Computed values

| crystal | space group | lab value | method | result |
|---|---|---|---|---|
| LaNi2SnN | Cmcm | - | r²SCAN | color coordinate L* 73; a* value -1; b* 6; C* 6 |
| SrMnCr2O8 | P-3m1 | - | r²SCAN+U | magnetisation μ0M 0.33 T |
| Sr3Te2S | P-3m1 | - | r²SCAN+rVV10 shifted to the HSE06 gap | calculated optical absorption onset relative to Eg 0.73 eV; direct absorption edge (α = 10 μm⁻¹) 3.45 eV; optical absorption coefficient for vertical transitions at a wavelength of 589 nm 0.00 per μm; ideal solar conversion efficiency of a 0.5 micron thick PV cell without phonon-assisted absorption 2.3 % |
| Na2CdTeS | P3m1 | - | r²SCAN+rVV10 | mean atomic volume 26 Å³ per atom |
| La6Fe2Au | Immm | - | r²SCAN | Au 5d orbital occupancy per atom 9.5; occupied Au 5d band centre relative to EF -4.66 eV |
| Ag2GaAl2 | P-3m1 | - | r²SCAN | unscreened Drude plasma frequency ħω_p 7.13 eV; smallest eigenvalue of the unscreened plasma frequency tensor 5.79 eV; lowest plasmon energy 12.21 eV; localised surface plasmon Q factor (−ε1/ε2) for 633 nm light 1.5; solar absorptivity of the opaque material 14 %; visible light transmittance of a 10 nm film 13 % |
| CaP4 | P2_1/c | - | r²SCAN shifted to the HSE06 gap | static index of refraction (electronic only) 2.80; clamped-ion dielectric permittivity ε(∞) 7.82; real part of the complex refractive index at 589 nm 3.23; long-wavelength birefringence 0.271; 589 nm birefringence 0.520; direct absorption edge (α = 1 μm⁻¹) 1.81 eV |
| BaMgIn2Ga | I-4m2 | - | r²SCAN | mean atomic volume 28 Å³ per atom |
| Ti4AlN2 | Cmcm | - | r²SCAN | mean atomic volume 13 Å³ per atom |
| Ag2AsHSe4 | P1 | - | r²SCAN | mean atomic volume 24 Å³ per atom |
| BiCuOTe | P4/nmm | optical gap = 0.4 eV (optical absorption) | HSE06 | calculated smallest valence-to-conduction band separation at the same k-point 0.74 eV; calculated band-gap energy (incl. SOC) 0.20 eV; calculated minimum vertical band gap in the presence of SOC 0.28 eV |
| C5H7Cl4N2Sb | P21/c | - | r²SCAN+rVV10 | calculated minimum vertical band gap in the presence of SOC 3.80 eV |
| Nb3Cu3C | Fd-3m | - | r²SCAN | intraband plasma frequency 3.27 eV; root-mean-square Fermi velocity 3.48 ×10⁵ m/s; product of resistivity and mean free path 16.3 ×10⁻¹⁶ Ω m² |
| Ba2OsOF6 | Cc | - | r²SCAN | magnetic moment 0.0 μB/atom |
| Ca2CrSbO6 | P21/c | - | r²SCAN+U | elastic stiffness constant C11 289 GPa; elastic stiffness constant C12 130 GPa; elastic stiffness constant C13 106 GPa; elastic stiffness constant C22 304 GPa; elastic stiffness constant C23 102 GPa; elastic stiffness constant C33 321 GPa |
| LaPt2CuZn | I-4m2 | - | r²SCAN | Cu 3d orbital occupancy per atom 9.8; occupied Cu 3d band centre relative to EF -2.64 eV; Zn 3d orbital occupancy per atom 10; occupied Zn 3d band centre relative to EF -7.36 eV |